First-principles data

H/Si(001)-(2×1), H-covered everywhere but the reaction site, reaction Ge2H6(g) → GeH3* + GeH3* (dissociative adsorption) at neighbouring atoms of two dimers in one row (bare Ge and bare Ge), surface cell area 2.36 nm² | transition-state theory on HSE06-D3(BJ)//r2SCAN+rVV10 (remark: r2SCAN+rVV10 missed its lab check on barriers) | log10 of the number of barrier crossings per second per free site from the gas at 1 Torr, 400 °C: 1.5 | log10 of the number of barrier crossings per second per free site from the gas at 1 Torr, 600 °C: 1.5 | log10 of the number of barrier crossings per second per free site from the gas at 1 Torr, 800 °C: 1.6 | log10 of the number of barrier crossings per second per free site from the gas at 1 Torr, 1000 °C: 1.6 | log k (base 10, s⁻¹) referenced to the adsorbed state, T = 400 °C: 7.7 | log k (base 10, s⁻¹) referenced to the adsorbed state, T = 600 °C: 8.7
otherwise H-covered 4H-SiC(000-1) with bilayer steps, reaction SiH4(g) → SiH3* + H* (dissociative adsorption) at two neighbouring atoms of a step's edge (bare Si and bare Si), 2.62 nm² cell | transition-state theory on RPBE//r2SCAN+rVV10 (remark: r2SCAN+rVV10 missed its lab check on barriers; a barrierless path may exist; a spin crossing wasn't calculated; a structure isn't fully relaxed; its electronic state is in doubt) | log10 of the number of barrier crossings per second per free site from the gas at 1 Torr, 1100 °C: 2.5 | log10 of the number of barrier crossings per second per free site from the gas at 1 Torr, 1350 °C: 2.7 | log10 of the number of barrier crossings per second per free site from the gas at 1 Torr, 1600 °C: 2.9